[DFT-PBEsol] VNO [P21/c] (remark: doubtful): static dielectric constant κ = 39.2
[DFT-HSE06] NbAuAl [P63/mmc] (remark: without LO-TO splitting): maximum zone-center phonon frequency (no LO-TO splitting) = 332 1/cm